Simulation summary

compound & symmetry & case & method & remark & isotropic ¹¹⁵In hyperfine coupling a [MHz] & axial ¹¹⁵In hyperfine coupling b (A∥ = a + 2b) [MHz] \\
\hline
bixbyite In2O3 & Ia-3 & substitutional bromine on the oxygen site (Br_O), charge +2, spin 1/2, about C1 symmetry, nucleus: In with 6 O at 2.08 to 2.30 Å, 2.3 Å from the atom with the most spin & HSE06 hybrid DFT & the isotropic part lacks core polarization & -217 & 6.47 \\